Computed values

tetragonal Al1 As2 Br1 Rb2 Zn1 in No. 119; r2SCAN with spin-orbit coupling; Rashba-like share of the spin pattern at the bottom of the conduction band (r2SCAN meta-GGA): 0.00 %; valley splitting energy at the top of the valence band with the r2SCAN meta-GGA: 0.000 meV
Na3Cu3SeS2 in Cmcm; r2SCAN with spin-orbit coupling; Rashba-like share of the spin pattern at the bottom of the conduction band (r2SCAN meta-GGA): 0.00 %; valley splitting energy at the top of the valence band with the r2SCAN meta-GGA: 0.000 meV